At the RPBE//rev-vdW-DF2 level, HF* → F* + H* on Al/Ni-terminated NiAl(110) shows an activation barrier relative to the adsorbed reactant of 0.24 eV and an ETS − E(gas-phase reactant) of 0.23 eV.

According to rev-vdW-DF2, *SiH2 → *SiH + *H on NiSi2(111) (Si-terminated) (remark: this method missed its lab check) has an activation barrier relative to the adsorbed reactant of 0.39 eV.

According to r2SCAN+rVV10//rev-vdW-DF2, the reaction Al(N(CH3)2)2(EtCp)* → Al(N(CH3)2)(EtCp)* + N(CH3)2* on Al/Ir-terminated IrAl(110) (remark: the same calculation in rev-vdW-DF2 missed its lab check) has an activation barrier relative to the adsorbed reactant of 1.15 eV and an ETS − E(gas-phase reactant) of -3.04 eV.

At the optB88-vdW//rev-vdW-DF2 level, the reaction SiCl2N(CH3)2* → N(CH3)2* + SiCl2* on Si-terminated C54-TiSi2(111) (remark: the same calculation in rev-vdW-DF2 missed its lab check) shows an activation barrier relative to the adsorbed reactant of 0.69 eV.

According to r2SCAN+rVV10//rev-vdW-DF2, dissociation of adsorbed AlH2(N(CH3)2) into adsorbed AlH(N(CH3)2) and an adsorbed H atom on the Al/Sc-terminated (111) surface of Al3Sc (remark: the same calculation in rev-vdW-DF2 missed its lab check) has an activation barrier relative to the adsorbed reactant of 0.28 eV and an ETS − E(gas-phase reactant) of -1.91 eV.

At the r2SCAN+rVV10//rev-vdW-DF2 level, the loss of one H atom from adsorbed CHOH to the W(110) surface, leaving COH* and H* (remark: the same calculation in rev-vdW-DF2 missed its lab check) shows an activation barrier relative to the adsorbed reactant of 0.15 eV.

According to RPBE//rev-vdW-DF2, the reaction CH2CCHCCH* → CH2CCHC* + CH* on Ni/Si-terminated NiSi(111) (remark: the saddle has no imaginary mode on a rigid slab; a much lower path may exist) has an activation barrier relative to the adsorbed reactant of 2.25 eV and an ETS − E(gas-phase reactant) of -0.86 eV.

According to optB88-vdW//rev-vdW-DF2, the reaction CH3CH(CH3)NC(CH3)(O)NCH(CH3)CH3* → iPr-amd* + O* on Co(0001) (iPr-amd: N,N'-diisopropylacetamidinate) (remark: the same calculation in rev-vdW-DF2 missed its lab check) has an activation barrier relative to the adsorbed reactant of 0.13 eV.

According to optB88-vdW//rev-vdW-DF2, the dissociation of adsorbed Ta(HCl)(NH) to adsorbed Ta(NH) and HCl on N-terminated ε-TaN(10-11) (remark: the same calculation in rev-vdW-DF2 missed its lab check; a lower path, on which other bonds change too, may exist; a reactant or product has no intact minimum; further bonds break past the saddle) has an activation barrier relative to the adsorbed reactant of 0.56 eV.

At the RPBE//rev-vdW-DF2 level, SiI3OH* → SiI2OH* + I* on the Si-terminated (10-11) surface of hexagonal MoSi2 (remark: the reactant is unbound in this method, so this means little) shows an activation barrier relative to the adsorbed reactant of 0.90 eV.

According to RPBE//rev-vdW-DF2, H2* → 2 H* on EtCp-precovered Ir(111) (1.2 EtCp/nm²) (lateral cell area: 1.61 nm²) (remark: the saddle is mainly another motion than the bond's breaking) has an activation barrier relative to the adsorbed reactant of 0.27 eV, a transition-state energy relative to the separately adsorbed products of 0.71 eV and an ETS − E(gas-phase reactant) of 0.29 eV.

According to optB88-vdW//rev-vdW-DF2, the reaction MoH((CH3)3CN)2Cl* → Mo((CH3)3CN)2Cl* + H* on Mo(110) (remark: the same calculation in rev-vdW-DF2 missed its lab check; a ligand is bound by another atom than usual) has an activation barrier relative to the adsorbed reactant of 0.55 eV.

At the r2SCAN+rVV10//rev-vdW-DF2 level, decomposition of adsorbed COH to adsorbed OH and adsorbed atomic carbon on the Cu(111) surface (remark: the same calculation in rev-vdW-DF2 missed its lab check) shows an activation barrier relative to the adsorbed reactant of 2.09 eV.

At the rev-vdW-DF2 level, CHNH(ads) → CNH(ads) + H(ads) on Ni-terminated δ-Ni2Si(100) (axes b < a < c) (remark: this method missed its lab check) shows an activation barrier relative to the adsorbed reactant of 1.02 eV.

At the optB88-vdW//rev-vdW-DF2 level, decomposition of adsorbed CCHCHCHCC to adsorbed CCHCHCHC and adsorbed atomic carbon on the Rh(211) surface (remark: the same calculation in rev-vdW-DF2 missed its lab check) shows an activation barrier relative to the adsorbed reactant of 1.25 eV.

According to optB88-vdW//rev-vdW-DF2, the reaction Rh(acac)(CO)2* → Rh(acac)(CO)* + CO* on Si-terminated MnP-type RhSi(011) (axes b < a < c) (acac: acetylacetonate) (remark: the same calculation in rev-vdW-DF2 missed its lab check; a lower path, on which other bonds change too, may exist) has an activation barrier relative to the adsorbed reactant of 0.89 eV and an ETS − E(gas-phase reactant) of -2.04 eV.

According to optB88-vdW//rev-vdW-DF2, the reaction Al(CH3)2ClI* → Al(CH3)ClI* + CH3* on Al-terminated Al3Ta(110) (remark: the same calculation in rev-vdW-DF2 missed its lab check; the barrier may be too low, as DFT didn't follow the whole path) has an activation barrier relative to the adsorbed reactant of 0.99 eV.

According to RPBE//rev-vdW-DF2, the reaction CH3CC* → CH2CC* + H* on Al/Rh-terminated RhAl(110) has an activation barrier relative to the adsorbed reactant of 1.29 eV.

At the RPBE//rev-vdW-DF2 level, the ring-opening step cyclo[C(CH2CH3)(O)CCCCH]* -> CH3CH2C(C)(O)CHCC* on the Ru(10-15) surface (remark: the barrier may be too low, as DFT didn't follow the whole path) shows an activation barrier relative to the adsorbed reactant of 0.28 eV.

According to r2SCAN+rVV10//rev-vdW-DF2, the CH2CHCH2* → CH2CHCH* + H* step on the Si-terminated IrSi(011) slab (axes b < a < c) (remark: the same calculation in rev-vdW-DF2 missed its lab check) has an activation barrier relative to the adsorbed reactant of 1.17 eV.

At the RPBE//rev-vdW-DF2 level, *CH2OH → *HCHO + *H on TaSi2(10-12) (Si-terminated) shows an activation barrier relative to the adsorbed reactant of 0.84 eV.

At the r2SCAN+rVV10//rev-vdW-DF2 level, the elementary step CH3CHCH2* → CH3CHCH* + H* on the Ru/Si-terminated (110) surface of RuSi in the CsCl structure type (remark: the same calculation in rev-vdW-DF2 missed its lab check) shows an activation barrier relative to the adsorbed reactant of 0.88 eV and an ETS − E(gas-phase reactant) of -0.15 eV.

At the RPBE//rev-vdW-DF2 level, the reaction HCOOH* → HCOO* + H* on Ni(111) shows an activation barrier relative to the adsorbed reactant of 0.45 eV and an ETS − E(gas-phase reactant) of 0.40 eV.